r2SCAN predicts that an In atom (bonded to 6 O; 2.31 Å from the defect) at an O vacancy (charge +2; the missing O was bonded to 1 In and 2 Ga; nearest metals Ga at 1.9 Å, Ga at 2.2 Å, In at 2.3 Å, Zn at 2.8 Å and Zn at 2.9 Å) in amorphous form of InGaZnO4 (remark: not checked against measurements; a learned potential made the glass; without the cell's charged background, about 0.2 eV higher per unit of positive charge; with the core hole its sign may differ) has an initial-state indium 1s core-electron binding energy minus its mean value in the film without defects of 0.26 eV and a defect-induced initial-state shift in the In 1s binding energy of the same atom of 0.23 eV.